First-principles data

crystal; space group; method; result
La4B3C4; No. 10; r2SCAN; "ωp 2.37 eV; square root of the mean-square Fermi velocity 4.59 ×10⁵ m/s; ρ·λ 42.6 ×10⁻¹⁶ Ω m²; minimum plasma frequency 1.99 eV; ωp,max 2.57 eV; product of bulk resistivity and mean free path (ρ0λ) along the optimal axis 36.5 ×10⁻¹⁶ Ω m²"
RuTaS4; No. 31; r2SCAN+rVV10; "ωp 0.88 eV; square root of the mean-square Fermi velocity 1.88 ×10⁵ m/s; ρ·λ 132 ×10⁻¹⁶ Ω m²; minimum plasma frequency 0.54 eV; ωp,max 1.23 eV; product of bulk resistivity and mean free path (ρ0λ) along the optimal axis 75.7 ×10⁻¹⁶ Ω m²"
Al2NiV; No. 123; r2SCAN; "ωp 3.25 eV; square root of the mean-square Fermi velocity 3.78 ×10⁵ m/s; ρ·λ 18.4 ×10⁻¹⁶ Ω m²; minimum plasma frequency 3.19 eV; ωp,max 3.36 eV; product of bulk resistivity and mean free path (ρ0λ) along the optimal axis 18.2 ×10⁻¹⁶ Ω m²"
HfU2Na3N6; No. 12; r2SCAN; "ωp 0.34 eV; square root of the mean-square Fermi velocity 0.97 ×10⁵ m/s; ρ·λ 411 ×10⁻¹⁶ Ω m²; minimum plasma frequency 0.03 eV; ωp,max 0.42 eV; product of bulk resistivity and mean free path (ρ0λ) along the optimal axis 275 ×10⁻¹⁶ Ω m²"
Zn2Rh2CoFeTa2; No. 115; r2SCAN; "ωp 3.49 eV; square root of the mean-square Fermi velocity 4.03 ×10⁵ m/s; ρ·λ 17.2 ×10⁻¹⁶ Ω m²; minimum plasma frequency 3.48 eV; ωp,max 3.50 eV; product of bulk resistivity and mean free path (ρ0λ) along the optimal axis 17.2 ×10⁻¹⁶ Ω m²"
RbI2Br4; No. 70; r2SCAN+rVV10; "ωp 1.66 eV; square root of the mean-square Fermi velocity 2.95 ×10⁵ m/s; ρ·λ 54.6 ×10⁻¹⁶ Ω m²; minimum plasma frequency 0.03 eV; ωp,max 2.47 eV; product of bulk resistivity and mean free path (ρ0λ) along the optimal axis 25.2 ×10⁻¹⁶ Ω m²"
Ag3Y2Ba; No. 123; r2SCAN; "ωp 4.27 eV; square root of the mean-square Fermi velocity 5.20 ×10⁵ m/s; ρ·λ 14.7 ×10⁻¹⁶ Ω m²; minimum plasma frequency 2.68 eV; ωp,max 4.88 eV; product of bulk resistivity and mean free path (ρ0λ) along the optimal axis 11.7 ×10⁻¹⁶ Ω m²"
InAuPdY; No. 216; r2SCAN; "ωp 6.05 eV; square root of the mean-square Fermi velocity 7.75 ×10⁵ m/s; ρ·λ 10.8 ×10⁻¹⁶ Ω m²"
Ga2CaBaSi2; No. 194; r2SCAN; "ωp 3.59 eV; square root of the mean-square Fermi velocity 5.70 ×10⁵ m/s; ρ·λ 22.0 ×10⁻¹⁶ Ω m²; minimum plasma frequency 2.97 eV; ωp,max 3.87 eV; product of bulk resistivity and mean free path (ρ0λ) along the optimal axis 18.8 ×10⁻¹⁶ Ω m²"
RuCuO4; No. 88; r2SCAN+U+rVV10; "ωp 2.55 eV; square root of the mean-square Fermi velocity 2.92 ×10⁵ m/s; ρ·λ 23.3 ×10⁻¹⁶ Ω m²; minimum plasma frequency 1.76 eV; ωp,max 2.87 eV; product of bulk resistivity and mean free path (ρ0λ) along the optimal axis 19.4 ×10⁻¹⁶ Ω m²"
Zn2CuSc3; No. 123; r2SCAN; "ωp 4.51 eV; square root of the mean-square Fermi velocity 4.55 ×10⁵ m/s; ρ·λ 11.4 ×10⁻¹⁶ Ω m²; minimum plasma frequency 4.15 eV; ωp,max 4.67 eV; product of bulk resistivity and mean free path (ρ0λ) along the optimal axis 10.7 ×10⁻¹⁶ Ω m²"
Sn5Y8P; No. 82; r2SCAN; "ωp 1.33 eV; square root of the mean-square Fermi velocity 1.74 ×10⁵ m/s; ρ·λ 52.0 ×10⁻¹⁶ Ω m²; minimum plasma frequency 1.21 eV; ωp,max 1.39 eV; product of bulk resistivity and mean free path (ρ0λ) along the optimal axis 47.7 ×10⁻¹⁶ Ω m²"
CoFe3; No. 65; r2SCAN; "ωp 6.53 eV; square root of the mean-square Fermi velocity 6.71 ×10⁵ m/s; ρ·λ 9.72 ×10⁻¹⁶ Ω m²; minimum plasma frequency 6.48 eV; ωp,max 6.61 eV; product of bulk resistivity and mean free path (ρ0λ) along the optimal axis 8.89 ×10⁻¹⁶ Ω m²"
Zr6TiZn5; Cmmm; r2SCAN; "ωp 1.84 eV; square root of the mean-square Fermi velocity 2.05 ×10⁵ m/s; ρ·λ 32.1 ×10⁻¹⁶ Ω m²; minimum plasma frequency 1.72 eV; ωp,max 1.95 eV; product of bulk resistivity and mean free path (ρ0λ) along the optimal axis 29.2 ×10⁻¹⁶ Ω m²"
Mo4W5V4; No. 12; r2SCAN; "ωp 6.13 eV; square root of the mean-square Fermi velocity 6.84 ×10⁵ m/s; ρ·λ 9.52 ×10⁻¹⁶ Ω m²; minimum plasma frequency 5.95 eV; ωp,max 6.29 eV; product of bulk resistivity and mean free path (ρ0λ) along the optimal axis 8.96 ×10⁻¹⁶ Ω m²"
Ir3NaB2; No. 191; r2SCAN; "ωp 5.35 eV; square root of the mean-square Fermi velocity 6.15 ×10⁵ m/s; ρ·λ 12.6 ×10⁻¹⁶ Ω m²; minimum plasma frequency 4.73 eV; ωp,max 6.41 eV; product of bulk resistivity and mean free path (ρ0λ) along the optimal axis 8.62 ×10⁻¹⁶ Ω m²"
ZnRu3V2; No. 123; r2SCAN; "ωp 3.42 eV; square root of the mean-square Fermi velocity 3.24 ×10⁵ m/s; ρ·λ 17.9 ×10⁻¹⁶ Ω m²; minimum plasma frequency 1.27 eV; ωp,max 4.09 eV; product of bulk resistivity and mean free path (ρ0λ) along the optimal axis 12.5 ×10⁻¹⁶ Ω m²"
Zr3Rh9Sn3Si2; P-62m; r2SCAN; "ωp 3.60 eV; square root of the mean-square Fermi velocity 4.41 ×10⁵ m/s; ρ·λ 17.7 ×10⁻¹⁶ Ω m²; minimum plasma frequency 1.79 eV; ωp,max 5.69 eV; product of bulk resistivity and mean free path (ρ0λ) along the optimal axis 7.30 ×10⁻¹⁶ Ω m²"
Pt3NiV2; No. 25; r2SCAN; "ωp 3.61 eV; square root of the mean-square Fermi velocity 3.24 ×10⁵ m/s; ρ·λ 14.4 ×10⁻¹⁶ Ω m²; minimum plasma frequency 2.22 eV; ωp,max 4.73 eV; product of bulk resistivity and mean free path (ρ0λ) along the optimal axis 8.80 ×10⁻¹⁶ Ω m²"
Ga2Zn2La; No. 139; r2SCAN; "ωp 5.54 eV; square root of the mean-square Fermi velocity 8.51 ×10⁵ m/s; ρ·λ 14.1 ×10⁻¹⁶ Ω m²; minimum plasma frequency 4.65 eV; ωp,max 5.94 eV; product of bulk resistivity and mean free path (ρ0λ) along the optimal axis 12.7 ×10⁻¹⁶ Ω m²"
InAg2; No. 139; r2SCAN; "ωp 8.31 eV; square root of the mean-square Fermi velocity 13.9 ×10⁵ m/s; ρ·λ 10.3 ×10⁻¹⁶ Ω m²; minimum plasma frequency 8.02 eV; ωp,max 8.44 eV; product of bulk resistivity and mean free path (ρ0λ) along the optimal axis 9.77 ×10⁻¹⁶ Ω m²"
Ru6Th2C5; No. 127; r2SCAN; "ωp 2.86 eV; square root of the mean-square Fermi velocity 2.83 ×10⁵ m/s; ρ·λ 18.8 ×10⁻¹⁶ Ω m²; minimum plasma frequency 2.47 eV; ωp,max 3.53 eV; product of bulk resistivity and mean free path (ρ0λ) along the optimal axis 13.2 ×10⁻¹⁶ Ω m²"
AlIr2TiSr; No. 119; r2SCAN; "ωp 3.30 eV; square root of the mean-square Fermi velocity 4.08 ×10⁵ m/s; ρ·λ 19.6 ×10⁻¹⁶ Ω m²; minimum plasma frequency 2.95 eV; ωp,max 3.46 eV; product of bulk resistivity and mean free path (ρ0λ) along the optimal axis 18.4 ×10⁻¹⁶ Ω m²"
Zr2VZn; P4/mmm; r2SCAN; "ωp 2.18 eV; square root of the mean-square Fermi velocity 3.13 ×10⁵ m/s; ρ·λ 34.5 ×10⁻¹⁶ Ω m²; minimum plasma frequency 1.95 eV; ωp,max 2.29 eV; product of bulk resistivity and mean free path (ρ0λ) along the optimal axis 31.8 ×10⁻¹⁶ Ω m²"